Simulation summary

1. Nb4N3 (space group I4/mmm), H migration by the interstitial mechanism, at the highest saddle for diffusion within the (001) plane, H next to 1 N: DFT-r2SCAN shortest H-N interatomic distance 1.04 Å, distance between the H atom and the closest N site of the perfect lattice 0.98 Å, jump length λ of the hydrogen atom 4.43 Å